First-principles data

compound  symmetry  case  theory  remark  hole effective mass (harmonic mean over directions) [mₑ]
Sn<sub>3</sub>GeSSe<sub>7</sub>  -  2D sheet  PBE  -  0.362
MgHgSeTe  Pmm2  -  WC  -  0.130
Hf3GeO8  P-4m2  at 12 GPa  PBE  -  1.265
ZrPN₃  Amm2  -  PBEsol  doubtful  0.873